Calculated properties

Experimentally, ZrSiO4 (zircon, I41/amd) has a formation enthalpy of -486 kcal/mol (298 K). With PBE, we obtain for ZrSiO4 [Pmn2_1] (remark: doubtful: it includes the strain energy of another functional's geometry) a formation energy from the elements of -2.79 eV/atom.
With PBEsol, we obtain for CsGaTe2 [C2/c] (under biaxial strain of -2% in the (010) plane) a distance from gallium to the furthest atom in its first coordination sphere of 2.645 Å and a perpendicular strain ε_⊥ along the (010) normal of 2.024 %.
With PBE+D3, we obtain for In2Ga2Sb3P [R3m] (under biaxial strain of +2% in the (0001) plane) a density of states at the Fermi level of 0.107 states/eV per atom, an E_strain of 6.816 meV per atom and a mean in-plane stress σ_∥ (positive = tensile) of 1.751 GPa.
With PBE, we obtain for In4TeSe2S [Fmm2] (-3% biaxial strain in the (001) plane) an E_strain of 9.328 meV per atom and a mean in-plane stress σ_∥ (positive = tensile) of -1.724 GPa.
With PBEsol, we obtain for TiCo2Al [P4/mmm] (ε_[001] = -0.8%, uniaxial) a V/N of 12.0 Å3/atom.
With PBE, we obtain for Sr2PbTiO6 [P4mm] (ε_[100] = -0.5%, uniaxial) an average electron effective mass of 0.31 m_0.
Calculations on PrCoCdIn3 [Cmcm] with PBE yield a V/N of 22.8 Å3/atom.
With PET-OMat-S (machine-learned potential), we obtain for MoGe3 [Pm-3n] a shear modulus (VRH average) of 60.52 GPa, an aggregate Young's modulus Y (VRH) of 155.2 GPa, a C11 of 227.5 GPa, a C12 of 64.64 GPa, a C44 of 49.54 GPa and a Voigt-Reuss-Hill Poisson ratio ν_VRH of 0.282.
With PET-OMat-S (machine-learned potential), we obtain for Cu3Mn [Pmmm] (+3% biaxial strain in the (001) plane) (remark: doubtful: it relaxed to a cell whose proportions differ from the given one's by over 8%) a V/N of 12.8 Å3/atom.
With PBE, we obtain for CdS [P6_3mc] (fixed CdSe cell) a lowest q = 0 optical phonon frequency ν_opt (minus sign if imaginary) of 45.95 cm⁻¹.
Calculations on Sn2GeSeTe2 [P-3m1] with SCAN yield a formation energy from the elements of -0.20 eV/atom.
With vdW-DF-cx, we obtain for HgSb3 [I4/mmm] a V/N of 26.1 Å3/atom.
Calculations on PtCu5Al6 [Pmmm] with PBEsol yield an average DOS within approximately ±0.4 eV of the Fermi level of 0.232 states/eV per atom.
With MS2, we obtain for WC-type NbN [P-6m2] (remark: doubtful: it includes the strain energy of another functional's geometry) a ΔE relative to P63/mmc (form 1) of -229.8 meV per atom.
Calculations on Y3LuO6 [R3] (+3.6% (0001) biaxial strain, out-of-plane dimension fixed) with PBE (remark: doubtful) yield an E_strain of 40.65 meV per atom.
Calculations on La2Mn3AuSi4 [P-4m2] (+1.5% (001) biaxial strain, out-of-plane dimension fixed) with PET-OMat-S (machine-learned potential) yield an E_strain of 4.668 meV per atom and a mean in-plane stress σ_∥ (positive = tensile) of 2.155 GPa.
Calculations on Au3InSn4 [P-3m1] with PBEsol yield a unit-cell edge length a of 4.376 Å, a c-axis lattice parameter of 23.26 Å, a crystallographic density D_x of 10.16 g/cc and an average nearest-neighbor distance of 2.834 Å.
With PBE, we obtain for HfW2N3 [P-3m1] (at a pressure of 4 GPa) a unit-cell edge length a of 3.068 Å, a c-axis lattice parameter of 7.803 Å, a crystallographic density D_x of 15.36 g/cc, an average nearest-neighbor distance of 2.175 Å, a shortest bond length from W to its first coordination sphere of 2.152 Å and a distance from tungsten to the furthest atom in its first coordination sphere of 2.249 Å.
Calculations on LaLuO3 [C2/m] (+1% uniaxial strain along [100]) with r²SCAN (remark: doubtful) yield a harmonic average of the effective mass of holes over crystal directions of 2.140 m_0.
Calculations on LuGa3 [Pm-3m] (+4.5% uniaxial strain along [111]) with optB88-vdW yield an average DOS within approximately ±0.2 eV of the Fermi level of 0.384 states/eV per atom, a mean Fermi speed of 7.628 10⁵ m/s, an E_strain of 11.14 meV per atom and a uniaxial stress (+ tensile, − compressive) of 3.630 GPa.
Calculations on Ta2Mo2TiC5 [I4/mmm] with r²SCAN yield an average DOS within approximately ±0.2 eV of the Fermi level of 0.399 states/eV per atom.
With PBE+D3, we obtain for a sheet of ZnIn2Te4 a calculated band gap E_g of 0.00 eV.
Calculations on ZnSiN2 [P3m1] (ε_[0001] = +1%, uniaxial) with PBEsol (remark: without LO-TO splitting) yield a maximum zone-center phonon frequency (no LO-TO splitting) of 992 cm⁻¹.
With PBEsol, we obtain for Ba2ScNbO6 [Pmm2] (under biaxial strain of -1.2% in the (010) plane) a perpendicular strain ε_⊥ along the (010) normal of 0.781 %.